Calculated properties

Within DFT (PBEsol), an AgMnBr3(110) slab (C2/m, no. 12) (11.5 Å thick) (remark: doubtful: the result may have an error that comes from the set-up or the analysis) is found to have a maximum site-projected spin moment of 4.461 μ_B.